1. Cu at the Σ3 (111) symmetric tilt boundary about [1-10] in bcc W, interstitial, 2.87 solute atoms/nm²: LAK + Landauer transport (remark: the same calculation in r2SCAN missed its lab check on pure metals' clean boundaries; may not be converged) increase in resistance-area product over the clean boundary -0.29 fΩ m², AR 1.38 fΩ m², average reflection probability R 50.5 %, ballistic Landauer conductance per unit area 0.3648 ×10¹⁵ S/m²
2. iridium monosilicide [Pnma], K dopant on an Ir site: DFT-r2SCAN Bader charge on K 0.57 e, μ(K) 0 Bohr magnetons, relaxation volume 15.9 Å^3, minimum K-Si distance 2.69 Å, minimum K-Ir distance 2.89 Å
3. Mo substituting for W at the (211) twin boundary in C11b WSi2, one solute atom per 0.85 nm²: DFT-PBEsol (remark: not checked against measurements) segregation energy at the most stable site, relative to a substitutional site in bulk WSi2 (negative = favorable segregation) -0.03 eV
4. amorphous In-Ga-Zn-O (In:Ga:Zn = 4:1:1), In atom (bonded to 6 O; 3.79 Å from the defect) at interstitial H (charge -1; as H on metal; nearest metals Zn at 1.7 Å, In at 1.8 Å, Ga at 2.8 Å, In at 3.3 Å and In at 3.4 Å): LAK on r2SCAN geometries (remark: such values missed their lab check, which had only other elements; a learned potential made the glass; usually not the lowest form at this charge; the sign means little, as η is near 1) ¹¹⁵In quadrupolar coupling constant C_Q -144 MHz
5. hydrogenated amorphous silicon-carbon alloy (a-SiC:H) with 42 at.% H (model composition Si40C44H60), reaction Si-C + CH3OH → Si-OCH3 + H-C of one molecule with one Si-C bond, at one 1.88 Å bond picked for a low transition state, with the attacked Si bonded to 4 C, and the leaving C to 4 Si at angles of 85°, 119° and 137° to the bond, in the product: r2SCAN+rVV10 (remark: the glass is a bond-switching model; other bonds change too; the attacked bond doesn't fully break) Si–C distance (attacked atom to leaving atom) 2.17 Å, distance between the attacked Si and the O of the molecule 1.93 Å, O–H distance (O from the molecule, H the transferred atom) 1.94 Å, leaving C–transferred H separation 1.10 Å
6. bare Co(0001), C atom (bonded to 3 H and C; one of 2 alike) of intact adsorbed acetone, coverage 1.19 per nm²: PBEsol ΔSCF on r2SCAN+rVV10 geometries (remark: not checked against measurements) core-level C 1s binding-energy shift (relative to C bonded to 3 H and C in gaseous acetone, after adding the adsorbate-free surface's work function) -1.59 eV
7. unterminated 4H-SiC(11-20) surface, C atom (in C5H7O2; bonded to O and 3 C; one of 2 alike) of reacted acetylacetone (enol) (split into C5H7O2 (on C and Si) and H (on C)), surface concentration Γ = 0.93 nm⁻²: r2SCAN ΔSCF on r2SCAN+rVV10 geometries (remark: not checked against measurements; other products may be lower) C 1s XPS chemical shift vs. C bonded to O and 2 C in gaseous acetylacetone, C–O 1.25 Å, C–C 1.43–1.50 Å -1.75 eV, initial-state part of the C 1s shift (relative to C bonded to O and 2 C in gaseous Hacac, C-O 1.25 Å, C-C 1.43 to 1.50 Å) -0.01 eV, final-state (screening) part of the C 1s shift (relative to C bonded to O and 2 C in gaseous Hacac, C-O 1.25 Å, C-C 1.43 to 1.50 Å) -1.74 eV
8. NH3* + I* → NH2* + HI* on Al-terminated D0₂₃-ZrAl3(110): rev-vdW-DF2 (remark: this method missed its lab check) transition-state energy relative to the separately adsorbed reactants 1.92 eV